First-principles data

scission of surface-bound Al(CH₃)₂Cl into surface-bound Al(CH₃)Cl and CH₃ on Mo(321) by harmonic transition-state theory on RPBE//rev-vdW-DF2 (remark: a lower path, on which other bonds change too, may exist; it probably has a faster way to split; further bonds break past the saddle) -> log10(k_f/s⁻¹) at 200 °C 9.3, log10(k_f/s⁻¹) at 300 °C 9.9, log10(k_f/s⁻¹) at 400 °C 10.3, log10 of the backward rate constant in site⁻¹ s⁻¹ at 300 °C and unit coverages 3.2, log10 of the fraction of gas-phase collisions with the surface that lead to reaction at 300 °C 0.0
the reaction cyclo[C(CH2CH3)CH2CH2CH2CH2CH]* → cyclo[C(CH2CH3)CH2CH2CH2CHCH]* + H* on Ru(0001) by harmonic transition-state theory on rev-vdW-DF2 (remark: this method missed its lab check on barriers) -> log10(k_f/s⁻¹) at 200 °C 12.8, log10(k_f/s⁻¹) at 300 °C 12.8, log10(k_f/s⁻¹) at 400 °C 12.9, log10 of the backward rate constant in site⁻¹ s⁻¹ at 300 °C and unit coverages 6.7, log10 of the fraction of gas-phase collisions with the surface that lead to reaction at 300 °C 0.0